Simulation summary

r²SCAN run on rhombohedral Y5Ti3N8 (space group R-3m, rhombohedral) finished: ρph(300 K) along the best-conducting direction (r2SCAN, SOC-corrected where applicable) = 37.89 μΩ cm, density × phonon-limited electrical resistivity at room temperature = 242.1 μΩ cm g/cm³
r²SCAN run on orthorhombic YMg3Ga2 (space group Immm, orthorhombic) finished: ρph(300 K) along the best-conducting direction (r2SCAN, SOC-corrected where applicable) = 76.39 μΩ cm
r²SCAN run on tetragonal LaCoSiN (space group P4/nmm, tetragonal) finished: ρph(300 K) along the best-conducting direction (r2SCAN, SOC-corrected where applicable) = 32.61 μΩ cm
r²SCAN run on LaIn3 (space group Pm-3m) finished: ρph(300 K) along the best-conducting direction (r2SCAN, SOC-corrected where applicable) = 18.19 μΩ cm
r²SCAN run on B11 ZrAg (space group P4/nmm) finished: ρph(300 K) along the best-conducting direction (r2SCAN, SOC-corrected where applicable) = 15.29 μΩ cm
r²SCAN run on SrGa2Al2 (space group I4/mmm) finished: ρph(300 K) along the best-conducting direction (r2SCAN, SOC-corrected where applicable) = 20.15 μΩ cm
r²SCAN run on monoclinic Ca2RuGe2 (space group C2/m, monoclinic) finished: ρph(300 K) along the best-conducting direction (r2SCAN, SOC-corrected where applicable) = 40.65 μΩ cm
r²SCAN run on Er2Cu2In (space group P4/mbm) finished: ρph(300 K) along the best-conducting direction (r2SCAN, SOC-corrected where applicable) = 27.42 μΩ cm